InSe2Tl [R-3m] by phonons at Γ and the response to a field (r²SCAN+rVV10) => static relative permittivity supplied to AMSET 34.9, polar phonon effective energy ħω_eff 18 meV
InS2Sc [R-3m] by r²SCAN => cell volume per atom 22.7 A^3/atom
SiO2 [C2] by r²SCAN => static dielectric constant 3.8 [experiment: SiO2 (amorphous, fused silica): static permittivity 3.78]
TlSbO2 [C2/c] by r²SCAN+rVV10 => cell volume per atom 19.9 A^3/atom